Calculations on the (010) surface plane of CuGaTeS (space group Cc, no. 9) (Ga termination above TeS) with r2SCAN meta-GGA yield a specific surface energy of 0.39 J m-2. Calculations on the (110) surface plane of Sc₂WO₆ (space group P4₂/mnm, no. 136) (O termination above 2 O) with r2SCAN meta-GGA yield a specific surface energy of 0.96 J m-2. Calculations on the (0001) surface plane of Zr₅AgSb₃ (space group P6₃/mcm, no. 193) (a half layer of Zr₂Ag termination above Zr₃Sb₃) with r2SCAN meta-GGA yield a specific surface energy of 1.41 J m-2. With r²SCAN+U, we obtain for the (010) surface of BaCrF5 (space group P212121) (ending in F over 2 F) a specific surface energy of 0.79 J m-2.